Simulation summary

crystal & system & functional & I-H bond length within the adsorbate [Å] \\
\hline
HI adsorbed on a MnP-type RhSi(011) slab (axes b < a < c), Si-terminated and precovered with 8.8 I per nm² & supercell area of 1.58 nm² & rev-vdW-DF2 & 1.65 \\